First-principles data

tetragonal Sr<sub>2</sub>OTe (space group P4/nmm) by SCAN (remark: doubtful: it includes the strain energy of another functional's geometry) -> ΔE<sub>f</sub> -2.50 eV atom⁻¹
orthorhombic InNbO<sub>4</sub> (indium orthoniobate) (space group P2<sub>1</sub>2<sub>1</sub>2) by DFT (r2SCAN) -> ΔE<sub>f</sub> -2.42 eV atom⁻¹
Ni2Au (space group P-3m1) by WC (remark: doubtful: it includes the strain energy of another functional's geometry) -> ΔE<sub>f</sub> 0.23 eV atom⁻¹
orthorhombic MnNiSeS (space group Pmm2), superlattice, 3/3 stacking by rev-vdW-DF2 -> ΔE<sub>f</sub> -0.46 eV atom⁻¹